Calculated properties

With HSE06, we obtain for Cu2 Ga1 Mn1 [Fm-3m] a frequency of the lowest Γ-point optical mode (negative values denote imaginary frequencies) of 133.8 cm^-1.
With r2SCAN, we obtain for Cd5 Ni4 Pd2 Zn1 [I4/mmm] (pressurized to 6 GPa) a frequency of the lowest Γ-point optical mode (negative values denote imaginary frequencies) of 81.48 cm^-1.
Calculations on KCu2VO4 [I-42m] with r2SCAN yield a frequency of the lowest Γ-point optical mode (negative values denote imaginary frequencies) of 40.18 cm^-1.
Calculations on Be1 S3 Te2 Zn4 [R3m] ((10-10) biaxial strain, ε = -2%) with PBEsol yield a frequency of the lowest Γ-point optical mode (negative values denote imaginary frequencies) of 29.88 cm^-1.
With PET-MAD-S 1.6 (machine-learned potential), we obtain for Al3 As1 Ga1 Sb3 [Pmm2] a frequency of the lowest Γ-point optical mode (negative values denote imaginary frequencies) of 59.93 cm^-1.
With PBEsol, we obtain for Ca1 P4 Sr7 [R3m] a frequency of the lowest Γ-point optical mode (negative values denote imaginary frequencies) of 63.25 cm^-1.
With LDA, we obtain for Ca3 S4 Sn1 [P4/mmm] a frequency of the lowest Γ-point optical mode (negative values denote imaginary frequencies) of 61.39 cm^-1.
With PBEsol, we obtain for Cs3 F3 O3 Te1 [R3] a frequency of the lowest Γ-point optical mode (negative values denote imaginary frequencies) of 31.57 cm^-1, a direction-averaged optical dielectric constant of 2.790, a zero-frequency electronic refractive index (directional average) of 1.670 and a birefringence Δn (ne − no) of -0.017.